Simulation summary

## NiFeB (space group Pnma)
DFT (r2SCAN) results
shear modulus of elasticity: 129 GPa
E-modulus: 329 GPa

## RuCo₃Y₄O₁₄ (space group R3̄m)
r2SCAN+U results
shear modulus of elasticity: 109 GPa
E-modulus: 278 GPa